DFT results

Sn2Ni9V (P4/mmm) by DFT-r2SCAN → 3d-projected electron count per V site in the occupied bands 3.9, band center ε_3d − EF of occupied V states -3.03 eV, 3d-projected electron count per Ni site in the occupied bands 8.9, band center ε_3d − EF of occupied Ni states -2.21 eV, 5s-projected electron count per Sn site in the occupied bands 1.4, band center ε_5s − EF of occupied Sn states -8.89 eV
C4H10O6Zn (C2/c) by r2SCAN+rVV10 → second-order elastic constant C11 14.0 GPa, second-order elastic constant C12 12.8 GPa, second-order elastic constant C13 9.4 GPa, second-order elastic constant C22 43.7 GPa, second-order elastic constant C23 30.1 GPa, second-order elastic constant C33 56.2 GPa